Calculated properties

| Compound | Symmetry | Theory | Remark | Harmonic mean of the directional hole effective masses [m_0] |
|---|---|---|---|---|
| RbK5P2 | P3m1 | HISS | doubtful | 2.067 |